formula  space group  system  method  remark  result
ordered MoS0.5Se0.5Te  #156  -  rev-vdW-DF2  -  average volume per atom 22.2 Å³ per atom
Zn8Se7Te  R3m  +1.5% uniaxial strain along [0001], other dimensions held  Stillinger-Weber (force field)  -  E_strain 1.711 meV per atom; uniaxial stress σ (positive in tension) 1.558 GPa
lithium hexafluoromanganate(IV)  #136  -2.4% equibiaxial strain in (001), other strain components zero  PBEsol  doubtful  directionally averaged hole effective mass (harmonic mean) 6.657 m₀
In3Se2S  #8  under biaxial strain of -1% in the (100) plane  PBE+D3(BJ)  -  directionally averaged hole effective mass (harmonic mean) 0.151 m₀; E_strain 1.133 meV per atom; mean biaxial stress (tension positive) -0.632 GPa